Relaxed structures from a DFT study of N on Si's site at the Si core of the 90° Shockley partial in SiC (F-43m)

They can include metastable forms and reference structures, such as a clean host or a free molecule. Learned potentials proposed many of the starting structures, and made any amorphous part.

The defect in the dipole's cell (C288NSi287, net moment 1 μB), relaxed in r2SCAN:
576
Lattice="15.0888 -15.1411 0.0158 16.9147 15.1411 -0.0209 0 0 12.3218" pbc="T T T"
Si 17.461 -12.284 0.014
C 17.395 -10.397 0.009
Si 13.836 -9.775 0.008
C 8.442 -7.877 0.014
C 20.927 -5.381 0.006
Si 22.7 -4.788 0.024
Si 6.607 -4.684 0.007
C 22.753 -2.902 0.024
C 27.846 -2.92 0.008
C 6.541 -2.787 0.002
Si 2.879 -2.195 0.012
C 2.623 -0.308 0.036
C 14.284 -0.308 -0.002
Si 0.816 0.322 0.005
Si 6.107 0.373 0.04
C 16.272 2.211 -0.001
C 27.268 2.159 0.005
C 5.882 2.261 -0.004
Si 12.782 2.82 0.024
Si 18.075 2.842 -0.006
Si 29.044 2.831 -0.007
C 12.829 4.708 0.016
C 18.15 4.733 0.002
C 23.548 4.684 0.028
Si 14.608 5.349 0.007
Si 25.351 5.334 0.003
Si 9.344 5.376 0.001
Si 19.948 5.356 0.005
C 9.341 7.233 0.002
C 14.623 7.235 0.009
C 19.966 7.256 0.002
Si 11.104 7.844 0.024
Si 16.393 7.878 0.001
Si 21.757 7.892 0.006
C 11.082 9.709 0.049
C 16.36 9.768 -0.003
C 21.736 9.797 -0.005
Si 12.827 10.351 0.007
Si 18.126 10.407 -0.007
C 18.033 12.297 -0.014
Si 14.472 12.906 -0.017
C 11.007 2.151 0.117
Si 23.543 2.757 0.065
Si 24.524 -2.325 0.171
C 25.057 -0.501 0.606
N 10.665 0.693 0.575
Si 8.943 0.569 1.175
C 26.592 -0.494 1.316
C 9.404 -2.723 1.437
C 13.053 -12.934 1.546
C 14.738 -10.404 1.548
C 20.03 -10.365 1.535
Si 11.131 -9.8 1.55
Si 16.506 -9.77 1.548
C 11.13 -7.88 1.543
C 16.491 -7.883 1.543
C 21.776 -7.881 1.542
Si 12.928 -7.245 1.543
Si 18.262 -7.25 1.544
C 18.292 -5.368 1.541
C 7.551 -5.29 1.544
C 12.964 -5.34 1.538
Si 20.067 -4.753 1.545
Si 9.367 -4.652 1.501
Si 14.771 -4.724 1.538
C 20.15 -2.869 1.538
C 14.876 -2.833 1.536
Si 16.692 -2.204 1.533
Si 11.291 -2.081 1.465
C 22.171 -0.382 1.488
C 16.928 -0.318 1.521
C 11.598 -0.131 1.488
Si 18.755 0.311 1.496
Si 30.176 0.312 1.511
Si 13.432 0.361 1.51
C 3.263 2.23 1.536
C 18.956 2.2 1.528
C 8.452 2.334 1.484
Si 20.792 2.805 1.533
Si 4.984 2.907 1.524
Si 15.421 2.851 1.541
C 15.488 4.735 1.545
C 20.844 4.711 1.542
C 26.244 4.67 1.538
Si 6.695 5.404 1.515
Si 17.27 5.368 1.541
C 17.288 7.258 1.542
C 22.667 7.256 1.548
Si 19.07 7.892 1.54
C 19.042 9.789 1.536
Si 15.462 10.393 1.537
Si 20.824 10.434 1.534
C 15.372 12.28 1.524
Si 17.111 12.93 1.524
C 16.89 14.822 1.519
Si 14.815 -12.294 1.551
Si 23.547 -7.296 1.555
Si 7.545 -7.225 1.556
C 23.543 -5.447 1.56
Si 25.293 -4.841 1.627
C 3.831 -2.809 1.555
Si 21.925 -2.273 1.553
Si 26.966 -2.33 1.555
Si 5.619 -2.138 1.567
C 5.354 -0.251 1.617
Si 3.491 0.345 1.565
C 13.645 2.227 1.555
Si 26.269 2.729 1.551
Si 10.195 2.968 1.583
C 10.214 4.806 1.559
Si 22.653 5.331 1.566
Si 11.983 5.374 1.555
C 11.988 7.237 1.561
Si 13.745 7.868 1.55
C 13.714 9.746 1.55
C 25.264 -2.997 1.715
C 24.383 2.108 1.656
Si 23.92 0.232 1.869
C 9.114 -0.256 2.891
Si 8.606 -2.088 3.013
C 29.28 -0.336 3.011
Si 21.339 0.268 3.017
Si 27.403 0.265 2.964
Si 7.575 2.953 3.027
C 15.716 -12.925 3.09
Si 17.466 -12.285 3.095
C 12.05 -10.419 3.087
C 17.395 -10.401 3.088
Si 13.834 -9.778 3.085
Si 19.149 -9.759 3.085
C 8.442 -7.878 3.093
C 13.823 -7.882 3.08
C 19.132 -7.887 3.084
Si 15.608 -7.253 3.081
Si 20.895 -7.273 3.084
Si 10.237 -7.223 3.079
C 15.645 -5.363 3.077
C 20.904 -5.416 3.086
C 10.255 -5.291 3.062
Si 22.67 -4.847 3.094
Si 12.071 -4.671 3.062
Si 17.432 -4.734 3.079
Si 6.654 -4.632 3.091
C 22.677 -3.021 3.089
C 27.85 -2.904 3.103
C 17.534 -2.847 3.074
C 6.651 -2.662 3.09
C 12.142 -2.745 3.05
Si 2.871 -2.196 3.089
Si 14.009 -2.181 3.068
Si 19.324 -2.224 3.074
C 2.63 -0.305 3.088
C 14.232 -0.303 3.071
C 19.543 -0.336 3.053
Si 0.827 0.324 3.071
Si 16.074 0.326 3.064
Si 10.864 0.39 3.133
C 16.277 2.211 3.076
C 21.656 2.157 3.096
C 27.244 2.165 3.064
C 11.014 2.268 3.106
C 5.821 2.356 3.077
Si 18.081 2.84 3.072
Si 29.033 2.821 3.06
Si 12.789 2.865 3.094
C 12.846 4.741 3.094
C 18.155 4.735 3.078
C 23.545 4.684 3.128
C 7.576 4.806 3.053
Si 25.352 5.332 3.085
Si 9.336 5.407 3.092
Si 14.617 5.365 3.087
Si 19.954 5.359 3.082
C 14.629 7.245 3.088
C 9.336 7.257 3.091
C 19.976 7.265 3.08
Si 11.107 7.846 3.107
Si 16.396 7.883 3.083
Si 21.771 7.908 3.084
C 11.092 9.698 3.131
C 16.361 9.771 3.078
C 21.764 9.832 3.075
Si 12.828 10.357 3.096
Si 18.126 10.408 3.074
C 18.029 12.297 3.065
Si 14.467 12.917 3.056
Si 6.018 0.506 3.222
Si 23.532 2.759 3.185
Si 24.358 -2.349 3.268
C 23.845 -0.514 3.731
Si 8.111 0.521 4.246
C 22.304 -0.503 4.403
C 26.735 -0.38 4.548
C 13.039 -12.937 4.622
Si 14.809 -12.299 4.628
C 14.734 -10.407 4.627
C 20.028 -10.362 4.636
Si 11.149 -9.777 4.627
Si 16.504 -9.773 4.628
C 11.139 -7.867 4.618
C 16.488 -7.886 4.623
C 21.777 -7.878 4.627
Si 18.259 -7.254 4.623
Si 23.546 -7.282 4.647
Si 7.543 -7.229 4.634
Si 12.932 -7.237 4.614
C 18.288 -5.375 4.621
C 23.545 -5.428 4.649
C 7.55 -5.297 4.629
C 12.965 -5.333 4.6
Si 20.061 -4.767 4.623
Si 9.364 -4.656 4.616
Si 14.772 -4.723 4.611
C 20.136 -2.893 4.618
C 3.809 -2.83 4.623
C 14.877 -2.834 4.604
C 9.402 -2.726 4.61
Si 21.907 -2.33 4.611
Si 26.961 -2.273 4.633
Si 16.691 -2.203 4.609
Si 5.577 -2.142 4.628
Si 11.29 -2.138 4.636
C 16.919 -0.317 4.602
Si 3.421 0.337 4.65
Si 13.427 0.343 4.64
Si 18.732 0.315 4.594
Si 30.156 0.31 4.571
C 3.253 2.23 4.626
C 13.636 2.223 4.628
C 18.944 2.205 4.615
C 8.437 2.329 4.561
Si 15.422 2.847 4.62
Si 20.772 2.819 4.62
Si 26.339 2.809 4.637
Si 4.977 2.912 4.627
Si 10.19 2.921 4.629
C 15.492 4.735 4.625
C 20.837 4.721 4.627
C 26.279 4.714 4.62
C 10.211 4.781 4.628
Si 22.646 5.342 4.648
Si 6.696 5.403 4.603
Si 11.982 5.375 4.637
Si 17.273 5.365 4.621
C 11.987 7.239 4.644
C 17.289 7.256 4.621
C 22.664 7.261 4.629
Si 13.748 7.868 4.63
Si 19.069 7.887 4.62
C 13.717 9.743 4.63
C 19.038 9.781 4.614
Si 15.463 10.397 4.617
Si 20.816 10.424 4.613
C 15.372 12.287 4.603
Si 17.113 12.933 4.603
C 16.893 14.826 4.585
Si 25.302 -4.827 4.687
C 25.279 -2.975 4.741
C 5.166 -0.28 4.686
C 11.575 -0.26 4.702
C 24.557 2.142 4.741
Si 24.989 0.259 4.954
C 7.829 -0.282 5.954
Si 21.51 0.26 6.045
C 10.271 -5.324 6.142
Si 12.089 -4.711 6.148
C 12.194 -2.822 6.138
Si 14.033 -2.196 6.149
Si 19.334 -2.22 6.148
Si 8.32 -2.135 6.087
C 14.297 -0.313 6.148
C 19.628 -0.337 6.095
C 29.364 -0.338 6.128
Si 16.092 0.323 6.143
Si 27.569 0.264 6.082
C 21.688 2.158 6.137
Si 7.585 2.937 6.112
C 7.577 4.792 6.138
C 18.033 12.299 6.147
Si 14.473 12.908 6.144
C 15.709 -12.925 6.172
Si 17.459 -12.284 6.176
C 12.054 -10.412 6.169
C 17.394 -10.396 6.171
Si 13.836 -9.774 6.167
Si 19.147 -9.742 6.169
C 8.442 -7.879 6.175
C 13.821 -7.877 6.158
C 19.137 -7.869 6.166
Si 15.607 -7.251 6.161
Si 20.906 -7.254 6.167
Si 10.24 -7.237 6.16
C 15.643 -5.36 6.156
C 20.928 -5.381 6.169
Si 22.701 -4.789 6.188
Si 6.601 -4.692 6.169
Si 17.431 -4.732 6.158
C 22.754 -2.903 6.186
C 27.847 -2.917 6.169
C 6.526 -2.802 6.164
C 17.535 -2.843 6.152
Si 2.877 -2.194 6.173
C 2.62 -0.307 6.198
Si 0.814 0.323 6.168
Si 6.054 0.362 6.181
C 16.277 2.212 6.159
C 27.268 2.159 6.166
C 5.873 2.257 6.151
C 11.07 2.354 6.172
Si 18.078 2.843 6.155
Si 23.543 2.757 6.225
Si 29.045 2.832 6.154
Si 12.824 2.901 6.169
C 18.152 4.734 6.162
C 23.548 4.684 6.189
C 12.866 4.766 6.174
Si 25.351 5.333 6.164
Si 9.341 5.391 6.166
Si 14.629 5.378 6.167
Si 19.948 5.356 6.166
C 9.339 7.243 6.169
C 14.636 7.256 6.17
C 19.966 7.254 6.163
Si 11.104 7.852 6.187
Si 16.4 7.888 6.162
Si 21.755 7.889 6.167
C 11.082 9.714 6.212
C 16.364 9.775 6.158
C 21.731 9.791 6.156
Si 12.828 10.355 6.169
Si 18.128 10.41 6.154
Si 24.524 -2.326 6.333
Si 10.91 0.51 6.293
C 25.057 -0.501 6.768
Si 8.813 0.507 7.325
C 26.592 -0.494 7.478
C 9.412 -2.732 7.599
C 22.169 -0.382 7.648
C 8.446 2.319 7.634
C 13.054 -12.934 7.708
Si 14.816 -12.293 7.713
C 14.737 -10.403 7.708
C 20.031 -10.369 7.698
Si 11.131 -9.802 7.71
Si 16.506 -9.769 7.709
C 11.129 -7.885 7.703
C 16.489 -7.882 7.704
C 21.776 -7.884 7.706
Si 12.93 -7.253 7.701
Si 23.548 -7.302 7.725
Si 7.544 -7.229 7.718
Si 18.26 -7.249 7.705
C 23.544 -5.452 7.727
C 12.967 -5.355 7.693
C 18.29 -5.367 7.701
C 7.55 -5.296 7.704
Si 20.065 -4.753 7.706
Si 9.368 -4.66 7.662
Si 14.771 -4.728 7.697
C 20.147 -2.868 7.698
C 3.827 -2.812 7.716
C 14.88 -2.837 7.694
Si 21.923 -2.273 7.714
Si 26.966 -2.331 7.717
Si 11.341 -2.154 7.668
Si 16.696 -2.203 7.691
Si 5.613 -2.144 7.729
C 11.765 -0.305 7.71
C 16.943 -0.317 7.675
Si 3.488 0.344 7.73
Si 13.508 0.325 7.707
Si 18.762 0.311 7.654
Si 30.177 0.313 7.674
C 3.262 2.229 7.699
C 13.646 2.217 7.706
C 18.959 2.2 7.689
Si 26.269 2.728 7.712
Si 15.423 2.849 7.703
Si 20.793 2.805 7.694
Si 4.984 2.902 7.685
Si 10.197 2.944 7.705
C 15.493 4.736 7.706
C 20.844 4.71 7.704
C 26.243 4.668 7.699
C 10.219 4.791 7.716
Si 22.653 5.33 7.728
Si 6.697 5.401 7.679
Si 11.988 5.377 7.715
Si 17.273 5.368 7.703
C 11.988 7.24 7.723
C 17.289 7.259 7.703
C 22.666 7.254 7.709
Si 13.747 7.871 7.711
Si 19.07 7.892 7.702
C 13.714 9.748 7.712
C 19.041 9.788 7.697
Si 15.463 10.395 7.699
Si 20.822 10.432 7.696
C 15.373 12.281 7.686
Si 17.112 12.931 7.686
C 16.893 14.822 7.684
Si 25.293 -4.842 7.791
C 5.346 -0.257 7.781
C 24.383 2.108 7.817
C 25.264 -2.998 7.878
Si 23.919 0.232 8.029
C 9.101 -0.278 9.046
Si 27.403 0.265 9.125
C 12.05 -10.42 9.248
C 17.395 -10.402 9.25
Si 13.833 -9.779 9.247
Si 19.15 -9.761 9.247
C 13.822 -7.884 9.243
C 19.131 -7.888 9.245
Si 15.606 -7.253 9.243
Si 20.894 -7.274 9.245
Si 10.236 -7.229 9.24
C 15.643 -5.363 9.239
C 20.902 -5.416 9.247
C 10.257 -5.303 9.224
Si 12.082 -4.71 9.233
Si 17.429 -4.733 9.241
C 12.171 -2.821 9.228
C 17.533 -2.846 9.236
C 6.65 -2.669 9.249
Si 14.026 -2.19 9.236
Si 19.324 -2.222 9.236
Si 8.607 -2.104 9.174
C 14.322 -0.311 9.248
C 19.545 -0.334 9.215
C 29.28 -0.337 9.173
Si 0.831 0.324 9.237
Si 10.878 0.335 9.21
Si 16.113 0.322 9.235
Si 21.339 0.269 9.179
C 11.012 2.22 9.233
C 16.282 2.211 9.241
C 27.243 2.164 9.226
C 5.825 2.345 9.237
Si 12.784 2.843 9.245
Si 18.083 2.841 9.235
Si 29.033 2.821 9.222
Si 7.578 2.944 9.184
C 18.155 4.735 9.241
C 7.579 4.796 9.214
Si 25.351 5.33 9.246
Si 14.613 5.358 9.246
Si 19.954 5.359 9.244
C 14.627 7.24 9.249
C 19.975 7.265 9.241
Si 16.394 7.88 9.243
Si 21.77 7.907 9.245
C 16.36 9.769 9.239
C 21.763 9.83 9.235
Si 18.125 10.407 9.235
C 18.029 12.297 9.227
Si 14.466 12.915 9.218
C 15.718 -12.925 9.253
Si 17.468 -12.287 9.258
C 8.441 -7.882 9.255
Si 22.669 -4.848 9.256
Si 6.654 -4.635 9.251
C 22.676 -3.021 9.251
C 27.849 -2.906 9.265
Si 2.872 -2.197 9.251
C 2.639 -0.305 9.259
C 21.657 2.157 9.257
Si 23.532 2.758 9.346
C 12.842 4.725 9.251
C 23.545 4.683 9.289
Si 9.348 5.37 9.261
C 9.342 7.232 9.26
Si 11.107 7.836 9.271
C 11.091 9.691 9.295
Si 12.827 10.353 9.258
Si 24.357 -2.35 9.429
Si 6.034 0.496 9.386
C 23.844 -0.514 9.892
Si 8.137 0.505 10.418
C 22.303 -0.502 10.565
C 11.717 -0.357 10.66
C 26.734 -0.382 10.709
Si 30.155 0.309 10.732
C 8.427 2.313 10.718
C 16.893 14.824 10.747
C 13.039 -12.938 10.784
Si 14.81 -12.299 10.79
C 14.734 -10.408 10.789
C 20.03 -10.365 10.796
Si 11.149 -9.778 10.789
Si 16.503 -9.773 10.789
C 11.139 -7.87 10.781
C 16.487 -7.886 10.785
C 21.777 -7.881 10.786
Si 18.258 -7.254 10.784
Si 23.547 -7.289 10.806
Si 7.543 -7.229 10.795
Si 12.934 -7.244 10.783
C 18.286 -5.375 10.782
C 23.545 -5.433 10.808
C 7.551 -5.297 10.79
C 12.969 -5.346 10.777
Si 20.059 -4.766 10.784
Si 25.301 -4.83 10.847
Si 9.367 -4.659 10.775
Si 14.773 -4.725 10.779
C 20.134 -2.892 10.78
C 3.814 -2.828 10.785
C 14.881 -2.836 10.776
C 9.408 -2.733 10.77
Si 21.906 -2.329 10.772
Si 26.96 -2.274 10.794
Si 11.305 -2.155 10.789
Si 16.695 -2.202 10.777
Si 5.586 -2.143 10.79
C 16.937 -0.317 10.779
Si 3.442 0.335 10.82
Si 13.449 0.327 10.787
Si 18.739 0.315 10.763
C 3.261 2.228 10.789
C 13.623 2.209 10.79
C 18.946 2.205 10.778
Si 10.194 2.806 10.806
Si 15.412 2.841 10.782
Si 20.773 2.82 10.782
Si 26.339 2.808 10.798
Si 4.985 2.908 10.789
C 10.224 4.703 10.809
C 15.484 4.728 10.786
C 20.838 4.721 10.788
C 26.278 4.713 10.782
Si 11.976 5.343 10.798
Si 22.646 5.342 10.809
Si 6.698 5.4 10.762
Si 17.268 5.362 10.783
C 11.983 7.215 10.806
C 17.286 7.253 10.782
C 22.664 7.261 10.79
Si 13.742 7.856 10.791
Si 19.068 7.886 10.782
C 13.715 9.733 10.791
C 19.038 9.781 10.775
Si 15.461 10.392 10.778
Si 20.818 10.424 10.774
C 15.371 12.283 10.764
Si 17.112 12.931 10.764
C 25.278 -2.977 10.902
C 5.201 -0.279 10.869
C 24.557 2.142 10.902
Si 24.988 0.258 11.115
C 7.946 -0.25 12.16
Si 21.511 0.26 12.209
Si 27.568 0.263 12.243
C 15.711 -12.926 12.333
C 12.054 -10.412 12.331
Si 19.148 -9.742 12.327
C 13.822 -7.878 12.325
C 19.136 -7.869 12.325
Si 15.607 -7.251 12.325
Si 20.906 -7.254 12.326
Si 10.24 -7.235 12.321
C 15.644 -5.361 12.321
C 10.271 -5.322 12.306
Si 12.086 -4.702 12.316
Si 17.431 -4.733 12.322
C 12.187 -2.808 12.311
C 17.537 -2.844 12.318
Si 14.026 -2.189 12.314
Si 19.335 -2.221 12.312
Si 8.342 -2.123 12.251
C 19.631 -0.338 12.262
C 29.362 -0.34 12.288
Si 16.084 0.323 12.311
C 21.688 2.158 12.299
Si 7.592 2.941 12.275
C 7.578 4.793 12.297
